First-principles data

crystal & system & method & sphere-projected magnetic moment of the leaving fragment at 143.48 fs [μB] & sphere-projected magnetic moment of the leaving fragment at 187.42 fs [μB] & sphere-projected magnetic moment of the leaving fragment at 246.3 fs [μB] \\
\hline
bare monoclinic HfO2(-111) & recoil ejection of Hf from the surface, kick along the outward normal to the Hf atom, which has 6 Hf-O bonds to the surface and lies 0.91 Å below the highest atom, 1.31 nm² cell at 0 K, one trajectory after a recoil of 17.38 eV, the departing fragment being the kicked atoms with any ligands that hung on them, less any that have broken away & r²SCAN molecular dynamics & 0.00 & 0.00 & 0.00 \\